Simulation summary

We ran rev-vdW-DF2 on Hf2ZrNbTe8 (space group P-3m1) and found that its DOS within ~0.4 eV of EF is 0.424 states/eV per atom. We ran revPBE on TaC (space group P6_3/mmc) and found that its DOS within ~0.2 eV of EF is 0.450 states/eV per atom and its energy relative to the rock-salt phase is 172.0 meV/atom. When RuIrO4 (space group Cmmm) (under biaxial strain of -0.8% in the (010) plane) is calculated with r²SCAN, the strain perpendicular to the (010) plane is 0.406 %. When Y2Ti2O3S3 (space group P-4m2) is calculated with GGA-PBEsol, the ρ is 4.184 g/cm3, the average distance from each atom to its closest neighbor is 2.205 angstrom, the unit-cell edge length a is 3.670 angstrom, the lattice constant c is 12.30 angstrom and the average nearest-neighbor distance at the 5-coordinate Ti site is 2.121 angstrom.